[r2SCAN] Y2Ge3Si2 in C2/m: Debye temperature (elastic) = 322.9 K